PtS2 (R-3m, rhombohedral), sheet, 2-layer-thick film by r2SCAN+D3(BJ) → hole mass (harmonic mean over directions) 0.896 m_e
SrHN (I4mm, tetragonal) by HLE17 (remark: doubtful) → hole mass (harmonic mean over directions) 1.062 m_e
AlGa7Ge4O20 (P2, monoclinic) by DFT-r2SCAN (remark: doubtful) → hole mass (harmonic mean over directions) 3.631 m_e
GaAlSe3 (R3c, rhombohedral) by TASK → hole mass (harmonic mean over directions) 0.509 m_e
Pb2CdO2I2 (C2/m, monoclinic), sheet, thickness 1 layer by DFT-r2SCAN (remark: doubtful) → hole mass (harmonic mean over directions) 0.824 m_e
TaMoReSe6 (Cm, monoclinic) by BEEF-vdW → hole mass (harmonic mean over directions) 1.952 m_e
Pb5SSe3Te (I4mm) by DFT-r2SCAN → hole mass (harmonic mean over directions) 0.277 m_e
HfZrS2Se2 (C2/m, monoclinic), sheet, 5-layer-thick film by optB88-vdW → hole mass (harmonic mean over directions) 0.219 m_e
LiAgGa2S4 (I-4) by DFT-r2SCAN (remark: doubtful) → hole mass (harmonic mean over directions) 1.795 m_e
ScSbSe2S (Pm) by r2SCAN+rVV10 → hole mass (harmonic mean over directions) 0.592 m_e, energy of mixing from ScSbSe3 and ScSbS3 in the P21/m structure 5.892 meV/atom
KNa2VSe4 (I-42m, tetragonal) by DFT-r2SCAN → hole mass (harmonic mean over directions) 1.042 m_e
Sr2GaNbO6 (I4/m, tetragonal) by DFT-PBEsol (remark: doubtful) → hole mass (harmonic mean over directions) 1.531 m_e
Li2B2Se3S (C2, monoclinic) by DFT-r2SCAN → hole mass (harmonic mean over directions) 0.416 m_e, energy of mixing from LiBSe2 and LiBS2 in the I-42d structure 2.439 meV/atom
ordered HgSe0.75S0.25 (Pm, monoclinic) by HSE06+D3(BJ) → hole mass (harmonic mean over directions) 0.655 m_e
ordered MgTe0.25S0.75 (Amm2, orthorhombic) by WC+SOC → hole mass (harmonic mean over directions) 0.533 m_e
ScSbSe3 (P21/m, monoclinic) by rVV10 → hole mass (harmonic mean over directions) 0.542 m_e, shear modulus (Hill average) 15.57 GPa, Young's modulus (Hill average) 40.62 GPa, Poisson's ratio (Hill average) 0.305
CsCrSe2 (R-3m) by HISS → hole mass (harmonic mean over directions) 0.536 m_e, largest spin moment on one atom 3.287 μB
Ba2MgBi2 (Ibam) by DFT-PBEsol (remark: doubtful) → hole mass (harmonic mean over directions) 0.266 m_e
Ag2BiSbF8 (I4/mmm, tetragonal) by DFT-HSE06 → hole mass (harmonic mean over directions) 1.821 m_e
Y4Cu3AgSe8 (P3m1) by DFT-r2SCAN → hole mass (harmonic mean over directions) 0.460 m_e, energy of mixing from YCuSe2 and YAgSe2 in the P3m1 structure 6.919 meV/atom
Sr2CaGa2P4 (P1, triclinic) by r2SCAN+D3(BJ) → hole mass (harmonic mean over directions) 0.347 m_e
BaLaNO (R3m, rhombohedral) by vdW-DF → hole mass (harmonic mean over directions) 1.119 m_e
Sr3MgC8 (Cm, monoclinic) by BEEF-vdW (remark: doubtful) → hole mass (harmonic mean over directions) 7.649 m_e
Ca6HfSe2S6 (Fm-3m, cubic) by DFT-r2SCAN → hole mass (harmonic mean over directions) 0.639 m_e, shear modulus (Hill average) 35.76 GPa, Young's modulus (Hill average) 87.44 GPa, elastic constant C11 114.9 GPa, elastic constant C12 21.38 GPa, elastic constant C44 29.84 GPa
LaSbO4 (I41/a, tetragonal) by optB88-vdW (remark: doubtful) → hole mass (harmonic mean over directions) 3.495 m_e
ordered ReS0.5Se1.5 (P-1, triclinic) by rVV10 → hole mass (harmonic mean over directions) 1.026 m_e, shear modulus (Hill average) 31.01 GPa, Young's modulus (Hill average) 78.05 GPa, Poisson's ratio (Hill average) 0.259
Rb2SiH5F (I4mm) by DFT-PBEsol → hole mass (harmonic mean over directions) 1.384 m_e, shear modulus (Hill average) 9.88 GPa, Young's modulus (Hill average) 25.24 GPa, elastic constant C11 36.11 GPa, elastic constant C12 12.64 GPa
Y2Ga3ScN6 (C2, monoclinic) by DFT-r2SCAN → hole mass (harmonic mean over directions) 0.463 m_e
RbKC2 (Pnma) by DFT-PBEsol (remark: doubtful) → hole mass (harmonic mean over directions) 2.084 m_e
Lu3Sb3TeO12 (P1, triclinic) by SOGGA11 → hole mass (harmonic mean over directions) 2.703 m_e
Na2AgCl3 (I4/mmm, tetragonal) by DFT-PBEsol → hole mass (harmonic mean over directions) 0.685 m_e, shear modulus (Hill average) 13.70 GPa, Young's modulus (Hill average) 36.36 GPa, elastic constant C11 51.59 GPa, elastic constant C12 31.41 GPa
HfNiSi (R-3m, rhombohedral) by DFT-r2SCAN (remark: doubtful: the gap is so narrow that the bands may be inverted) → hole mass (harmonic mean over directions) 0.987 m_e